DFT results

According to r2SCAN+U, MnSrF4 (space group No. 140) has a calculated band gap E_g of 3.9 eV.
At the HSE06 level, RbNbB2O6 (space group Pmn21) shows a calculated band gap E_g of 4.8 eV.
According to HSE06, RbCdCrBr6 (space group P312) has a calculated band gap E_g of 3.2 eV.
At the HSE06 level, RuSrF6 (space group No. 2) shows a calculated band gap E_g of 2.6 eV.
According to HSE06, Li2CsBr3 (space group No. 71) has a calculated band gap E_g of 5.6 eV.
According to HSE06, Y7GdO12 (space group No. 24) has a calculated band gap E_g of 5.5 eV.
At the HSE06 level, Cr2P (space group No. 62) shows a calculated band gap E_g of 0.0 eV.
According to HSE06, C2H12Br4HgN2O (space group P21/m) has a calculated band gap E_g of 3.6 eV.
At the HSE06 level, UHg2Cl5 (space group No. 139) shows a calculated band gap E_g of 0.0 eV.
At the HSE06 level, Ag2VCl5 (space group Imm2) shows a calculated band gap E_g of 2.4 eV.
According to HSE06, Ni3Mg2O8 (space group No. 186) has a calculated band gap E_g of 2.1 eV.
According to r2SCAN, Al3PdZr2 (space group No. 166) has a calculated band gap E_g of 0.0 eV.